## tetragonal ZrO2 (space group P4_2/nmc, tetragonal), tetragonal structure, in shear on (011) along [100], other stresses relaxed
r²SCAN results
stored elastic energy under 5.2% shear deformation: 3.2 meV atom⁻¹
stored elastic energy under 7% shear deformation: 0.9 meV atom⁻¹

## AlN (space group P6_3mc, hexagonal), ordered substitutional alloy with Ga occupying 1/4 of the Al sites, wurtzite structure, neutral Al3GaN4 cell of symmetry P3m1, Ga fills whole (0001) planes, in shear on (10-10) along [-12-10], other stresses relaxed
r²SCAN results
stored elastic energy under 21% shear deformation: 164.4 meV atom⁻¹
stored elastic energy under 24.5% shear deformation: 211.9 meV atom⁻¹
stored elastic energy under 26.2% shear deformation: 235.7 meV atom⁻¹
stored elastic energy under 28% shear deformation: 259.1 meV atom⁻¹

## rhombohedral Al2O3 (space group R-3c, rhombohedral), corundum-type structure, in compression along [10-10], other stresses relaxed
r²SCAN results
strain energy at 12% compressive strain: 207.6 meV atom⁻¹
strain energy at 14% compressive strain: 293.3 meV atom⁻¹
strain energy at 16% compressive strain: 397.7 meV atom⁻¹
strain energy at 18% compressive strain: 523.0 meV atom⁻¹

## RuAl (space group Pm-3m), in compression along [100], other stresses relaxed
r²SCAN results
remark: the structure may change to another form before the highest stress; past the first instability in r2SCAN
strain energy at 30% compressive strain: 2039.4 meV atom⁻¹

## hexagonal SiC (space group P6_3mc, hexagonal), 4H polytype, in biaxial tension in (10-10), equal strains in the plane, free along its normal
r²SCAN results
remark: past the first instability in r2SCAN
elastic strain energy per atom under a biaxial strain of 16%: 671.6 meV atom⁻¹
elastic strain energy per atom under a biaxial strain of 18%: 808.2 meV atom⁻¹
elastic strain energy per atom under a biaxial strain of 20%: 947.4 meV atom⁻¹
elastic strain energy per atom under a biaxial strain of 22%: 1086.9 meV atom⁻¹
elastic strain energy per atom under a biaxial strain of 24%: 1223.9 meV atom⁻¹

## TaN (space group Fm-3m), in tension along [111], other stresses relaxed
r²SCAN results
remark: in r2SCAN the structure is unstable, or nearly so, even before it's strained
strain energy at 30% tensile strain: 462.5 meV atom⁻¹
strain energy at 32.5% tensile strain: 566.8 meV atom⁻¹
strain energy at 35% tensile strain: 680.7 meV atom⁻¹
strain energy at 37.5% tensile strain: 803.2 meV atom⁻¹
strain energy at 40% tensile strain: 933.3 meV atom⁻¹
strain energy at 42.5% tensile strain: 1069.4 meV atom⁻¹

## cubic Ge (space group Fd-3m, cubic), in uniaxial strain normal to (111), lateral lattice held
r²SCAN results
strain energy at 18% tensile strain: 249.1 meV atom⁻¹
strain energy at 19.5% tensile strain: 279.6 meV atom⁻¹
strain energy at 21% tensile strain: 308.9 meV atom⁻¹

## LiNbO3 (space group R3c), LiNbO3-type structure, in tension along [10-11], other stresses relaxed
r²SCAN results
remark: past the first instability in r2SCAN
strain energy at 9.4% tensile strain: 39.7 meV atom⁻¹

## cubic Rh (space group Fm-3m, cubic), in shear on (111) along [1-10], other stresses relaxed
r²SCAN results
stored elastic energy under 1.4% shear deformation: 1.2 meV atom⁻¹
stored elastic energy under 3.5% shear deformation: 7.5 meV atom⁻¹
stored elastic energy under 7% shear deformation: 29.2 meV atom⁻¹
stored elastic energy under 10.5% shear deformation: 62.6 meV atom⁻¹
stored elastic energy under 12.2% shear deformation: 82.5 meV atom⁻¹
stored elastic energy under 14% shear deformation: 103.3 meV atom⁻¹

## Mo (space group Im-3m), in uniaxial strain normal to (110), lateral lattice held
r²SCAN results
remark: past the first instability in r2SCAN
strain energy at 21% tensile strain: 590.0 meV atom⁻¹
strain energy at 24% tensile strain: 721.4 meV atom⁻¹
strain energy at 27% tensile strain: 856.1 meV atom⁻¹
strain energy at 30% tensile strain: 991.6 meV atom⁻¹
strain energy at 33% tensile strain: 1125.9 meV atom⁻¹
strain energy at 36% tensile strain: 1257.9 meV atom⁻¹

## MgO (space group Fm-3m), in tension along [111], other stresses relaxed
r²SCAN results
remark: past the first instability in r2SCAN
strain energy at 17.5% tensile strain: 289.7 meV atom⁻¹
strain energy at 20% tensile strain: 370.8 meV atom⁻¹
strain energy at 22.5% tensile strain: 459.3 meV atom⁻¹
strain energy at 25% tensile strain: 554.4 meV atom⁻¹
strain energy at 27.5% tensile strain: 655.4 meV atom⁻¹
strain energy at 30% tensile strain: 761.4 meV atom⁻¹

## trigonal SiO2 (space group P3_121, trigonal), α-quartz structure, in biaxial tension in (11-20), equal strains in the plane, free along its normal
r²SCAN results
remark: past the peak, where the crystal may have given way; past the first instability in r2SCAN
elastic strain energy per atom under a biaxial strain of 27%: 972.2 meV atom⁻¹

## TiSi2 (space group Fddd), C54 structure, axes b < a < c, in shear on (011) along [0-11], other stresses relaxed
r²SCAN results
stored elastic energy under 21% shear deformation: 223.4 meV atom⁻¹
stored elastic energy under 24.5% shear deformation: 285.7 meV atom⁻¹
stored elastic energy under 26.2% shear deformation: 316.7 meV atom⁻¹
stored elastic energy under 28% shear deformation: 346.2 meV atom⁻¹

## Si (space group Fd-3m, cubic), ordered substitutional alloy with Sn occupying 1/16 of the Si sites, neutral Si15Sn cell of symmetry F-43m, in shear on (111) along [11-2], other stresses relaxed
r²SCAN results
stored elastic energy under 21% shear deformation: 124.8 meV atom⁻¹
stored elastic energy under 24.5% shear deformation: 160.0 meV atom⁻¹
stored elastic energy under 28% shear deformation: 197.4 meV atom⁻¹
stored elastic energy under 31.5% shear deformation: 236.3 meV atom⁻¹
stored elastic energy under 35% shear deformation: 275.7 meV atom⁻¹
stored elastic energy under 38.5% shear deformation: 314.7 meV atom⁻¹

## cubic InP (space group F-43m, cubic), in biaxial tension in (110), equal strains in the plane, free along its normal
r²SCAN results
elastic strain energy per atom under a biaxial strain of 12%: 260.0 meV atom⁻¹
elastic strain energy per atom under a biaxial strain of 14%: 337.9 meV atom⁻¹
elastic strain energy per atom under a biaxial strain of 16%: 420.2 meV atom⁻¹
elastic strain energy per atom under a biaxial strain of 18%: 504.8 meV atom⁻¹
elastic strain energy per atom under a biaxial strain of 20%: 589.8 meV atom⁻¹

## cubic Fe (space group Im-3m, cubic), in shear on (112) along [-1-11], other stresses relaxed
GGA-PBEsol results
stored elastic energy under 19% shear deformation: 75.6 meV atom⁻¹
stored elastic energy under 21% shear deformation: 87.6 meV atom⁻¹
stored elastic energy under 24.5% shear deformation: 107.3 meV atom⁻¹